Calculated properties

At the r²SCAN level, BaCu3Ga2 (space group Cmcm, #63) shows an interband imaginary permittivity ε″ at 0.5 eV of 84, an interband imaginary permittivity ε″ at 0.75 eV of 48, an interband imaginary permittivity ε″ at 1 eV of 36, an interband imaginary permittivity ε″ at 1.25 eV of 28, an interband imaginary permittivity ε″ at 1.5 eV of 23 and an interband imaginary permittivity ε″ at 2 eV of 17. According to r²SCAN, Cu6Zn8Si (space group R-3) has a mean Bader atomic volume of copper of 13.2 Å³, a mean Bader atomic volume of zinc of 14.4 Å³ and a mean Bader atomic volume of silicon of 15.2 Å³. At the r²SCAN level, AgB4O6F (space group C2, #5) shows a second-order elastic constant C11 of 140 GPa, a second-order elastic constant C12 of 44.9 GPa, a second-order elastic constant C13 of 13.7 GPa, a second-order elastic constant C22 of 166 GPa, a second-order elastic constant C23 of 12.4 GPa and a second-order elastic constant C33 of 31.9 GPa. According to r²SCAN, Sc4RuPt3 (space group P4/mmm, #123) has a CIE 1976 lightness of 74, a CIELAB a* of 8, a CIELAB yellow-blue coordinate b* of 15 and a C* (CIELAB color) of 17.